First-principles data

Crystal  Symmetry  System  Theory  Result
Ta4CN3  Fmm2, #42  -  r2SCAN meta-GGA  mean atomic volume 11 Å³/atom
SnAs  C2/m  -  HSE06 hybrid DFT  theoretical lowest direct bandgap 0.53 eV
Ta2CSe2  P-3m1, #164  -  r2SCAN meta-GGA  volumetric mass density 9.86 g cm⁻³; E_compound − E_competing phases -65 meV atom⁻¹; atomization energy per atom 6.62 eV/atom; electronic density of states at the Fermi level N(EF) 0.17 per eV per atom
Nd5CdTe4  I4/m, #87  -  r2SCAN+rVV10  equilibrium crystal shape (ECS) elongation 1.04; Wulff shape flatness 1; dominant facet family's share of the equilibrium crystal shape (ECS) area 58 %; average surface energy of the equilibrium crystal shape 0.67 J/m^2; formation energy E_f of 5 nm NPs -1.245 eV/atom
In4Al5As9  I-4m2, #119  start: r²SCAN, carriers: holes  G₀W₀@r2SCAN, with spin-orbit coupling where it matters, at 300 K  G0W0 hole density-of-states effective mass 0.50 m0
Sc3Zr7Mo2N12  C2/m, #12  -  r2SCAN meta-GGA  formation energy -1.8 eV/atom
Li8ThO6  R-3, #148  -  HSE06 hybrid DFT  theoretical lowest direct bandgap 6.34 eV
RbPt2RhSe6  P-31m, #162  -  r2SCAN+rVV10  total magnetic moment per atom 0.0 μB/atom
SrCdB8O14  Pm, #6  -  r2SCAN meta-GGA  incompressibility 143 GPa
Sr3Ni3GeP2  Cmc21, #36  -  r2SCAN meta-GGA  formation energy -0.8 eV/atom
Cs2MgI2Br2  I4/mmm  -  r2SCAN meta-GGA  formation energy -1.7 eV/atom
KLi2VSi4O12  C2, #5  -  HSE06 hybrid DFT  theoretical lowest direct bandgap 4.73 eV